Calculated properties

Sn4GeS6 in Cc by r2SCAN+rVV10 -> avg. Bader charge (Sn) 1.05 e, avg. Bader charge (Ge) 1.41 e, avg. Bader charge (S) -0.93 e